With GGA-PBEsol, we obtain for the band of the rock of CH3 bonded to N (mixed with the N-C stretch of CH2 bonded to C and N; rock of CH3 bonded to C; the higher in wavenumber of 2 such; one mode per cell) at the reacting site after the step N-Hf(NH2)(NEtMe)2* + NH3 → N-Hf(NH2)2(NEtMe)* + HNEtMe (earlier: Hf(NEtMe)4 binds at N-H and loses NEtMe as HNEtMe, then NH3 replaces the grafted group's NEtMe with NH2, releasing HNEtMe) on β-Si3N4(0001) with 6.0 NH2 and 6.0 NH per nm² (1.5 nm² cell) (remark: not checked against measurements; the product may have lower forms) an IR intensity per cell from the dynamic dipole normal to the surface of 8.8 km/mol.